Simulation summary

HSE06-D3(BJ)//r2SCAN+rVV10 with a CCSD(T) cluster correction gives the etch step (*O)3Si(OSi(CH3)3) + HF(g) + H2O(g) → (*O)2SiF(OSi(CH3)3) + *OH + H2O(g) (HF breaking the Si-O back bond, with H2O as the proton's relay) on amorphous SiO2 with 2.1 OSiMe3 and 2.1 OH per nm² (at the Si that starts bonded to O at 1.59, O at 1.61, O at 1.65 and O at 1.65 Å, whose 1.61 Å bond breaks, 1.45 nm² cell) (remark: r2SCAN+rVV10 missed its lab check on barriers; one patch of a glass that a learned potential made; one site of one small amorphous model; the saddle covers only part of the step) a forward barrier from the adsorbed state of 1.16 eV, a transition state energy ETS referenced to the free reactants of 0.17 eV and a reverse barrier from the adsorbed products of 0.64 eV.